r²SCAN gives ErPdSi (Pmmn, No. 59) a states at the Fermi level of 0.28 per eV per atom.